Crystal; System; Theory; Remark; Isotropic hyperfine parameter a for zirconium-91 [MHz]
baddeleyite (zirconia); C_O-Ga_Zr pair, charge 0, spin 1/2, on the O site with 3 Zr at a mean 2.09 Å, about C1 symmetry, nucleus: Zr with 7 O at 2.04 to 2.35 Å, 3.32 Å from the atom with the most spin; DD-PBE0 on HSE06 geometries; "this charge is never the stable one; the isotropic part is numerically unsure by about 3 MHz; the isotropic part lacks core polarization"; -8.01